Calculated properties

compound  space group  method  result
rubidium nickel uranium sulfide Rb₂Ni₂US₄  C2/m  r²SCAN  unsigned on-site spin magnetic moment (Ni, w/ SOC) 0.82 Bohr magnetons; unsigned on-site spin magnetic moment (U, w/ SOC) 1.72 Bohr magnetons; spin contribution to the total magnetic moment with SOC 0.10 μB per formula unit
FrAm(PO₄)₂  C2/m  r²SCAN  unsigned on-site spin magnetic moment (Am, w/ SOC) 3.94 Bohr magnetons; spin contribution to the total magnetic moment with SOC 3.86 μB per formula unit
FeSn(PO₄)₂  P2₁/m  r2SCAN+U  unsigned on-site spin magnetic moment (Fe, w/ SOC) 3.39 Bohr magnetons
manganese tantalum selenide MnTa₂Se₆  C2/m  r2SCAN+rVV10  unsigned on-site spin magnetic moment (Mn, w/ SOC) 3.41 Bohr magnetons; unsigned on-site spin magnetic moment (Ta, w/ SOC) 0.19 Bohr magnetons; spin contribution to the total magnetic moment with SOC 3.80 μB per formula unit
MgMnSn intermetallic  P4/nmm  r²SCAN  unsigned on-site spin magnetic moment (Mn, w/ SOC) 3.88 Bohr magnetons
UTeBr  Pmmn  r2SCAN+rVV10  unsigned on-site spin magnetic moment (U, w/ SOC) 2.61 Bohr magnetons
BaCa₃Pt intermetallic  Pm3̄m  r²SCAN  unsigned on-site spin magnetic moment (Ba, w/ SOC) 0.24 Bohr magnetons; spin contribution to the total magnetic moment with SOC 0.89 μB per formula unit
bismuth copper vanadium oxide BiCu₂VO₆  P1̄  r2SCAN+U  unsigned on-site spin magnetic moment (Cu, w/ SOC) 0.69 Bohr magnetons
strontium calcium plutonium oxide SrCa₂PuO₆  R3  r²SCAN  unsigned on-site spin magnetic moment (Pu, w/ SOC) 1.88 Bohr magnetons; spin contribution to the total magnetic moment with SOC 1.88 μB per formula unit
EuTl₂Sn intermetallic  Cmcm  r²SCAN  unsigned on-site spin magnetic moment (Eu, w/ SOC) 6.86 Bohr magnetons
Sr2NiPaO6  C2/m  r2SCAN+U  unsigned on-site spin magnetic moment (Ni, w/ SOC) 1.04 Bohr magnetons; spin contribution to the total magnetic moment with SOC 1.01 μB per formula unit
chromium rhodium telluride CrRh₂Te₄  C2/m  r²SCAN  unsigned on-site spin magnetic moment (Cr, w/ SOC) 3.55 Bohr magnetons; unsigned on-site spin magnetic moment (Rh, w/ SOC) 0.16 Bohr magnetons
yttrium iron tungsten oxide YFeW₂O₈  P1̄  r2SCAN+U  unsigned on-site spin magnetic moment (Fe, w/ SOC) 3.34 Bohr magnetons
ytterbium iron carbide Yb₂FeC₄  Ibam  r²SCAN  unsigned on-site spin magnetic moment (Yb, w/ SOC) 0.13 Bohr magnetons; unsigned on-site spin magnetic moment (Fe, w/ SOC) 2.18 Bohr magnetons
Ti10CoSb5  I422  r²SCAN  unsigned on-site spin magnetic moment (Co, w/ SOC) 1.52 Bohr magnetons
AcCrRuO6  C2  r2SCAN+U  unsigned on-site spin magnetic moment (Cr, w/ SOC) 1.75 Bohr magnetons; unsigned on-site spin magnetic moment (Ru, w/ SOC) 1.49 Bohr magnetons
europium copper antimonide EuCu₂Sb₂  P4/nmm  r²SCAN  unsigned on-site spin magnetic moment (Eu, w/ SOC) 6.82 Bohr magnetons
thallium neptunium tin selenide Tl₃NpSn₂Se₆  C2/m  r2SCAN+rVV10  unsigned on-site spin magnetic moment (Np, w/ SOC) 2.88 Bohr magnetons; spin contribution to the total magnetic moment with SOC 2.61 μB per formula unit
NiRu2Ir2  C2/c  r²SCAN  unsigned on-site spin magnetic moment (Ni, w/ SOC) 0.37 Bohr magnetons; spin contribution to the total magnetic moment with SOC 0.67 μB per formula unit
lead iron protactinium oxide PbFe₂PaO₈  I4̄m2  r2SCAN+U  unsigned on-site spin magnetic moment (Fe, w/ SOC) 3.55 Bohr magnetons; spin contribution to the total magnetic moment with SOC 0.19 μB per formula unit
MgMnSnO4  Imma  r2SCAN+U  unsigned on-site spin magnetic moment (Mn, w/ SOC) 4.09 Bohr magnetons
TiNi₄Pt intermetallic  F4̄3m  r²SCAN  unsigned on-site spin magnetic moment (Ti, w/ SOC) 0.19 Bohr magnetons; unsigned on-site spin magnetic moment (Ni, w/ SOC) 0.34 Bohr magnetons; spin contribution to the total magnetic moment with SOC 1.09 μB per formula unit
lithium barium uranium oxide LiBa₄U₃O₁₂  Im3̄m  r2SCAN+U  unsigned on-site spin magnetic moment (U, w/ SOC) 0.79 Bohr magnetons
copper indium plutonium oxide CuIn₂PuO₈  P1̄  r2SCAN+U  unsigned on-site spin magnetic moment (Pu, w/ SOC) 0.94 Bohr magnetons
MgMnTeO6  P-31c  r2SCAN+U  unsigned on-site spin magnetic moment (Mn, w/ SOC) 2.59 Bohr magnetons
RhPt₃Sn intermetallic  Cmcm  r²SCAN  unsigned on-site spin magnetic moment (Rh, w/ SOC) 0.23 Bohr magnetons; spin contribution to the total magnetic moment with SOC 0.41 μB per formula unit
TlGdBeF6  P21/m  r²SCAN  unsigned on-site spin magnetic moment (Gd, w/ SOC) 6.84 Bohr magnetons; spin contribution to the total magnetic moment with SOC 6.97 μB per formula unit
lithium calcium platinum oxide Li₃Ca₂PtO₆  C2/m  r²SCAN  unsigned on-site spin magnetic moment (Pt, w/ SOC) 0.18 Bohr magnetons; spin contribution to the total magnetic moment with SOC 0.51 μB per formula unit
rubidium silver plutonium chloride RbAgPu₂Cl₈  P2/m  r2SCAN+rVV10  unsigned on-site spin magnetic moment (Pu, w/ SOC) 4.52 Bohr magnetons
bismuth iron protactinium oxide BiFePaO₅  C2/c  r2SCAN+U  unsigned on-site spin magnetic moment (Fe, w/ SOC) 3.27 Bohr magnetons
AuSe₆Cl₂  P1̄  r2SCAN+rVV10  unsigned on-site spin magnetic moment (Au, w/ SOC) 0.31 Bohr magnetons
cerium protactinium sulfide Ce₂PaS₆  Immm  r²SCAN  unsigned on-site spin magnetic moment (Ce, w/ SOC) 0.58 Bohr magnetons